Computed values

Formula & Space group & System & Functional & Result \\
\hline
CrNbF₆ & I4/mmm, #139 & +1.5% biaxial strain in the (001) plane & MACE-MPA-0+D3(BJ) (machine-learned potential) & E_strained − E_unstrained 5.482 meV/atom; mean biaxial stress (tension positive) 3.112 GPa \\
matlockite-type SrFCl & - & -1.5% uniaxial strain along [100] & PET-MAD-S 1.6 (machine-learned potential) & E_strained − E_unstrained 0.956 meV/atom; applied uniaxial stress (σ > 0 for tension) -0.996 GPa \\